Computed values

r2SCAN+DMFT on the frontier bands at 600 K gives double perovskite Sr2CuTeO6 (bands: r2scan, kelvin: 600) a single-axis instantaneous local moment (frontier-band DMFT) of 1 μB.